Simulation summary

According to r2SCAN shifted to the HSE06 gap, Cs2Zr(AsO4)2 (space group P-3) has an absorption threshold for vertical transitions at α = 1 μm⁻¹ of 6.27 eV, a calculated absorption onset relative to the band gap of 0.18 eV, an absorption threshold for vertical transitions at α = 10 μm⁻¹ of 6.72 eV, an α<sub>dir</sub>(589 nm) of 0.00 per μm and an ideal solar cell efficiency for a 0.5 μm thick absorber with direct absorption only of 0.0 %. According to r2SCAN, MnPt4Cu4 (space group I4/mmm) has a net magnetic moment μ of 0.51 Bohr magnetons per atom. According to HSE06, La2OS2 (space group P21/c) has a calculated band-gap energy of 3.33 eV. According to r2SCAN, monoclinic BaTh(PO4)2 (space group C2/c, No. 15) has a C46 of -11.2 GPa. At the HSE06 level, NaBa3OsO6 (space group R-3c) shows a calculated band-gap energy of 2.77 eV. At the r2SCAN+U level, Sr<sub>6</sub>Mn<sub>5</sub>O<sub>15</sub> (space group R32) shows a formation energy of -2.61 eV atom⁻¹. At the r2SCAN level, HfTi2AuN (space group P4/mmm) shows an average interband ε₂ between 800 and 2500 nm of 25. At the r2SCAN level, NaBi<sub>3</sub>O<sub>4</sub>At<sub>2</sub> (space group Amm2) shows a convex hull distance ΔE<sub>hull</sub> of 0.0 meV/atom, a mass per unit volume of 8.41 g/cm3 and an energy of formation including the spin-orbit interaction of -1.062 eV atom⁻¹. At the r2SCAN level, Zn<sub>3</sub>Al<sub>2</sub> (space group R-3m) shows a Zn 3d PDOS at E<sub>F</sub> (states/eV/Zn atom) of 0.009 and an Al 3p PDOS at E<sub>F</sub> (states/eV/Al atom) of 0.25. According to r2SCAN, Pr<sub>2</sub>(HPO<sub>3</sub>)<sub>3</sub>·H<sub>2</sub>O (space group P2<sub>1</sub>/c) has a modulus of rigidity (G) of 27.2 GPa, a Young modulus of 69.8 GPa, a Poisson coefficient of 0.28, a mass per unit volume of 3.71 g/cm3, a bulk modulus of elasticity of 51.2 GPa and an A^U of 0.55. According to r2SCAN, FeCoAs (space group P-62m) has a C11 of 261 GPa, a C12 of 112 GPa, a C13 of 111 GPa, a C33 of 255 GPa and a C44 of 74.1 GPa. At the r2SCAN+rVV10 level, rhombohedral Tl3CeBi3Se8 (space group R-3m, No. 166) shows a convex hull distance ΔE<sub>hull</sub> of 37 meV/atom, an energy of cohesion of 3.46 eV atom⁻¹, a mass per unit volume of 7.17 g/cm3 and an energy of formation including the spin-orbit interaction of -0.667 eV atom⁻¹. At the r2SCAN shifted to the HSE06 gap level, CuAsO<sub>4</sub> (space group I-4) shows a calculated absorption onset relative to the band gap of 0.22 eV, an absorption threshold for vertical transitions at α = 10 μm⁻¹ of 2.60 eV, an α<sub>dir</sub>(589 nm) of 0.00 per μm and an ideal solar cell efficiency for a 0.5 μm thick absorber with direct absorption only of 9.6 %. According to r2SCAN, BaLaAl<sub>4</sub> (space group F-43m) has a g(E<sub>F</sub>) of 0.45 per eV per atom. According to r2SCAN+U, Ba<sub>2</sub>Eu<sub>3</sub>Cu<sub>2</sub>Mn<sub>2</sub>O<sub>12</sub> (space group I4/mmm) has a net magnetic moment μ of 0.00 Bohr magnetons per atom. At the r2SCAN+rVV10 level, RbAgMgSe<sub>2</sub> (space group Cmme) shows an E(VB) − E(VB−1) of 0.50 eV. At the r2SCAN level, KSO<sub>3</sub>Cl (space group P-3m1) shows an electron density-of-states effective mass of 1.2 m0, a N<sub>c</sub> at 300 K of 3.2e+19 per cm³, a ΔE to next CB of 0.64 eV, a hole effective mass m<sub>h</sub>* of 14 m0, a DOS effective mass m*<sub>DOS</sub> (holes) of 16 m0 and an effective density of states for holes at T = 300 K of 1.6e+21 per cm³. At the r2SCAN+rVV10 level, (NH<sub>4</sub>)<sub>2</sub>PO<sub>2</sub>NH<sub>2</sub>S (space group P-1) shows a P 3p orbital occupancy per atom of 1.3, a DOS-weighted average of E − E<sub>VBM</sub> over occupied P 3p states of -5.33 eV, an O 2p orbital occupancy per atom of 5.0, a DOS-weighted average of E − E<sub>VBM</sub> over occupied O 2p states of -3.17 eV, a N 2p orbital occupancy per atom of 4.3 and a DOS-weighted average of E − E<sub>VBM</sub> over occupied N 2p states of -6.87 eV. According to r2SCAN+rVV10, HfTe<sub>6</sub>Cl<sub>6</sub> (space group Pbcm) has an E(VB) − E(VB−1) of 0.00 eV. At the r2SCAN level, L12 NbCo<sub>3</sub> shows a Nb 4d orbital occupancy per atom of 4.4, a Nb 4d-band center vs. E<sub>F</sub> (occupied states) of -3.32 eV, a Co 3d orbital occupancy per atom of 7.9 and a Co 3d-band center vs. E<sub>F</sub> (occupied states) of -1.99 eV. At the r2SCAN+U level, MnScIrO<sub>6</sub> (space group P-31c) shows a mean atomic volume of 10.4 Å³/atom. According to HSE06, Sr<sub>10</sub>Cu<sub>5</sub>W<sub>4</sub>MoO<sub>30</sub> (space group I4/m) has a calculated SOC-corrected band gap of 3.13 eV. At the r2SCAN level, Sr<sub>3</sub>Zn<sub>11</sub> (space group Immm) shows a worst-axis ρ<sub>0λ</sub> of 23.4 ×10⁻¹⁶ Ω m². According to r2SCAN, Zr<sub>4</sub>CuZn (space group P4/mcc) has a shortest Cu–Cu distance of 2.46 angstrom, a shortest Zn–Zn distance of 2.46 angstrom and a distance between the nearest zirconium and copper atoms of 2.86 angstrom.